Simulation summary

| compound | space group | functional | calculated bandgap energy [eV] |
|---|---|---|---|
| Rb₂NaZnAs₂ | Ibam | HSE | 0.00 |
| HgAsP | C2 | HSE | 0.00 |
| Ba₄TeS₃ | Cmmm | HSE | 2.56 |
| FeAuBr5 | C2/c | HSE | 0.00 |
| C₁₂OBr₁₀ | P-1 | HSE | 3.44 |
| Tl₃Fe₂Br₈ | P1 | HSE | 1.70 |
| La₃SeS₃ | R-3 | r²SCAN+rVV10 | 0.00 |
| Cs₂Zn₄V₄O₁₅ | C2/c | HSE | 4.90 |
| K3TlMn2Cl9 | P-3m1 | HSE | 0.32 |
| Sc₂SbP | R-3m | r²SCAN | 0.00 |
| Ca₂ZnMoO₆ | R3 | HSE | 3.89 |
| Cu₂CdF₈ | I422 | HSE | 3.71 |
| CaSO₄·2H₂O gypsum | - | HSE | 7.89 |
| C₁₆H₁₀ | P2₁/c | HSE | 2.96 |
| ZrTi₂Sn | Cmcm | r²SCAN | 0.00 |
| CsTlCdBr₄ | P2₁/m | r²SCAN+rVV10 | 3.83 |
| Mg₂Pd₃In₅ | Cmc2₁ | r²SCAN | 0.00 |
| NiNTe | P2₁/c | r²SCAN+rVV10 | 0.00 |
| Cu2HgGeSeS3 | Cm | HSE | 0.94 |
| C11H14BrNO3S | P-1 | r²SCAN+rVV10 | 3.91 |
| BaGeSe₃ | Cmce | HSE | 1.67 |
| CoTeSe₂ | P2₁/m | HSE | 0.00 |
| Ca₆As₂PBr₃ | C2/m | r²SCAN+rVV10 | 1.74 |
| Fe3Sb | Fm-3m | r²SCAN | 0.00 |
| KSbPo₂ | C2/c | r²SCAN+rVV10 | 0.62 |
| K₂GaF₅ | C2/m | r²SCAN | 6.89 |
| GdPd₂Ga | Pnma | r²SCAN | 0.00 |
| Na₄PoS | I4₁/amd | HSE | 2.35 |
| CrRh₁₂Pt₃ | P4/mmm | HSE | 0.00 |
| Ba4PuNb3O12 | Im-3m | r²SCAN | 0.00 |
| NiPd₃Sn₂ | Ibam | r²SCAN | 0.00 |
| C₁₆H₂₂STi | P-1 | HSE | 3.59 |